DFT results

Zr4Nb4Al3Ga (Amm2) | DFT (PBEsol) | cell parameter a: 5.446 angstrom | b-axis lattice constant: 5.446 angstrom | unit-cell parameter c: 15.23 angstrom | crystal density: 6.523 g/cc | average nearest-neighbor distance ⟨dNN⟩: 2.776 angstrom